Simulation summary

Compound; System; Method; Remark; Result
amorphous InGaZnO4 of low density (4.75 g/cm³); "O atom (bonded to 2 In, 1 Ga and 1 Zn; 3.48 Å from the defect) at interstitial H (charge -1; as H on metal; nearest metals In at 1.9 Å, In at 1.9 Å, Ga at 3.2 Å, Ga at 3.2 Å and Zn at 3.3 Å)"; HSE06 on r²SCAN geometries; "such values missed their lab check; a learned potential made the glass; usually not the lowest form at this charge; includes a lasting rearrangement of the glass"; quadrupole coupling C_Q of ¹⁷O -2.34 MHz
CF3COOH/Si(100)-(2×1) with OH and H on opposite ends of each dimer and every OH on the same side of the row; coverage 0.85 per nm², reacted: 1 of its O on 1 Si, 1 of its C on 1 Si, inserted into a surface bond, and in the surface 1 Si-Si bond opened; HSE06-D3//r²SCAN+rVV10; "not checked against measurements; other products may be lower"; reactive adsorption energy from the gas (negative if exothermic) -1.33 eV
SiH2F(ads) → SiH2(ads) + F(ads) on Si-terminated RhSi(011) (MnP type, axes b < a < c); -; RPBE//rev-vdW-DF2; not checked against measurements; reaction energy (each species adsorbed separately) -0.22 eV
amorphous Al2O3 surface bearing 7.2 OH groups per nm²; "MoCl5 adsorbed on a full inhibitor layer of bis(dimethylamino)dimethylsilane (bound by SiMe2(NMe2)2 + H* → SiC4H12N* + C2H7N; 1.8 per nm²), 10 Pa gas pressure, 1.11 nm² cell"; transition-state theory on optB88-vdW//r²SCAN+rVV10; "not checked against measurements; it binds more strongly between the inhibitors; one patch of a glass that a learned potential made; the slab has a lower form; with estimated vibrations"; log10 of the equilibrium fractional coverage by the intact molecule, ignoring reactions (400 °C) -7.3
SiF2I2* on Si-terminated Mo5Si3(110); -; optB88-vdW//rev-vdW-DF2; the same calculation in rev-vdW-DF2 missed its lab check on binding energies; "harmonic free energy of adsorption at 10 Pa (200 °C) 0.68 eV; harmonic free energy of adsorption at 10 Pa (300 °C) 0.94 eV; harmonic free energy of adsorption at 10 Pa (400 °C) 1.19 eV"
gas-phase ion-pair formation e⁻ + HfCp2Br2 → HfCpBr2⁺ + Cp⁻ + e⁻; -; B2GP-PLYP-D3(BJ)//ωB97X-D3(BJ); not checked against measurements; thermochemical threshold energy at 0 K 9.01 eV
Ru_i in a-SiCN:H ([H] = 39 at.%); +1 charge state, Fermi level at the middle of the gap, averaged over supercells using the most stable site in each; DD-PBE0 on r²SCAN geometries; "not checked against measurements; the glass is a bond-switching model; the glass settled further in some cells"; solution energy (against a free Ru atom) -2.53 eV
gas-phase reaction NH3 + cyclo[OSiH2OSiH2OSiH2OSiH2] → NH2SiH2OSiH2OSiH2OSiH2OH; "second reactant: a molecular model of a siloxane ring of four Si; surface modeled: silica"; ωB97M-V//ωB97X-D3(BJ); -; "Eckart tunneling factor at the highest transition state (100 °C) 1; Eckart tunneling factor at the highest transition state (200 °C) 1; Eckart tunneling factor at the highest transition state (300 °C) 1; Eckart tunneling factor at the highest transition state (400 °C) 1"
tetragonal (P42/nmc) phase of ZrO2 with cation-site La on 3.12% of cation sites and anion-site F on 1.56% of anion sites; 0 GPa, Zr31LaO63F quasirandom supercell, single configuration; DFT-PBEsol; the same calculation in r2SCAN+rVV10 missed its lab check; "mean static permittivity (at fixed strain) 53.5; lowest principal static permittivity (at fixed strain) 20.4; middle principal static permittivity (at fixed strain) 69.9; highest principal static permittivity (at fixed strain) 70.1"
layer of atomic O on the Ni-terminated δ-Ni2Si(100) surface; axes b < a < c, 5.7 O atoms/nm²; r²SCAN+rVV10 on rescaled rev-vdW-DF2 geometries; "the same calculation in rev-vdW-DF2 missed its lab check on pure metals; the clean slab may be magnetic; metastable, as a structure with a displaced host atom lies lower"; mean adsorption energy per O atom (O taken from gaseous H2O minus H2, negative if exothermic) -0.22 eV
CH3C(O)CC(CH2)O adsorbed on Mo(110); -; rev-vdW-DF2; -; "shortest bond from adsorbate C to surface Mo 2.15 Å; shortest bond from adsorbate O to surface Mo 2.13 Å; longest C-C bond length within the adsorbate 1.50 Å; longest C-O bond length within the adsorbate 1.40 Å"
gas-phase reaction CH2CHOH → CH2CO + H2; -; PBE0-D3(BJ); the same calculation in ωB97M-V missed its lab check on main-group barriers; "activation enthalpy at 298 K (one step) 337.3 kJ/mol; activation entropy at 298 K and 1 bar (one step) 1 J/(mol K)"